Computed values

Q: What does harmonic transition-state theory on RPBE//rev-vdW-DF2 give for the Rh(CH₂CHCH₂)(CO)* fragmentation step giving Rh(CH₂CHCH₂)* + CO* on an Rh(111) slab (remark: an earlier saddle may be higher)?
A: The log10 of the forward rate constant in s⁻¹ at 200 °C is 10.4, the log10 of the forward rate constant in s⁻¹ at 300 °C is 10.8, the log10 of the forward rate constant in s⁻¹ at 400 °C is 11.1 and the log10 of the backward rate constant in site⁻¹ s⁻¹ at 300 °C and unit coverages is 11.1.